| Crystal | Space group | System | Theory | Remark | Result | experimental value |
|---|---|---|---|---|---|---|
| PtCoGeSi | #6 | - | DFT (r2SCAN) | - | computed band gap 0.00 eV | - |
| SnPbO3 | #155 | - | DFT-PBE | - | conduction-band effective mass 0.59 m0 | - |
| BiHgCs2F6 | #225 | P = 3 GPa | DFT-PBE | - | total DOS at the Fermi energy 0.334 states/eV per atom | - |
| ordered Sc0.5Al0.5N | #123 | - | DFT-PBE | - | volume per atom 10.2 Å³/atom | - |
| TaAlCa2O6 | #87 | P = 16 GPa | DFT (r2SCAN) | - | computed minimum direct band gap 4.880 eV | - |
| Ba3Si6N4O9 | #143 | -3% (0001) biaxial strain | DFT-PBEsol | - | out-of-plane strain ε⊥ for the (0001) orientation 2.949 % | - |
| ZrSSe | - | nanosheet, biaxially strained in plane by +0.5% | DFT-PBE | doubtful | electron affinity (EA) 5.20 eV | - |
| InGaS2 | P-6m2 | +4.5% biaxial strain in the (0001) plane | PBE0@PBE | - | computed minimum direct band gap 1.615 eV | - |
| Ba2Ca3Co9 | R3m | - | DFT-PBE | - | largest single-site spin moment (m_max) 1.570 μB | - |
| Mg5Zn3O8 | R3m | -1% biaxial strain in the (0001) plane | rigid-ion Morse (force field) | - | energy relative to the unstrained structure 2.309 meV per atom; mean biaxial stress (tension positive) -3.988 GPa | - |
| ordered Ga0.5Al0.5N | #8 | - | DFT (r2SCAN) | - | computed minimum direct band gap 3.354 eV | - |
| fluoroperovskite CaTlF3 | - | at the lattice parameters of CsCaF3 | DFT-PBEsol | - | VRH shear modulus G 22.79 GPa; Hill-averaged Young's modulus 58.66 GPa; C11 95.87 GPa; C12 20.80 GPa; C44 16.13 GPa | - |
| In3NAsSb | #156 | - | PET-MAD-S 1.6 (machine-learned potential) | - | frequency of the lowest Γ-point optical mode (negative values denote imaginary frequencies) 23.52 cm-1 | - |
| purple gold (Al2Au) | - | [001] axis strained uniaxially by -1.6% | DFT-PBE | - | calculated density 7.524 g/cm^3; average distance from each atom to its closest neighbor 2.620 Å; shortest bond length from Al to its first coordination sphere 2.620 Å; d_max from Al to its first coordination shell 2.620 Å; mean strain normal to the load axis 0.640 % | unstrained Al2Au (fcc, Fm-3m): density 7.71 g/cm³ (X-ray density from lattice constant) |
| ordered Hf0.25Ti0.75O2 | #21 | - | SevenNet-l3i5 (machine-learned potential) | - | formation enthalpy -3.16 eV per atom | - |
| FeCrO3 | #155 | - | PW91 | - | net spin moment 0.00 μB per atom | - |